Simulation summary

At the PET-OMat-S (machine-learned potential) level, ZrSnO4 [I-4m2] (+1.6% biaxial strain in the (001) plane) shows a strain-induced change in total energy of 5.077 meV/atom and an average in-plane normal stress (+ tensile, − compressive) of 3.484 GPa.